Computed values

otherwise H-terminated Si(111), band of the Si-H stretch of SiH bonded to three Si (one mode per cell) at the reacting site after the step SiH2Cl2(g) → SiH2Cl* + Cl* (at two neighbouring top atoms (bare Si and bare Si)), cell area 1.2 nm²
functional: DFT-PBEsol
remark: not checked against measurements; the product may have lower forms
IR intensity per cell with the field normal to the surface: 3.8 km/mol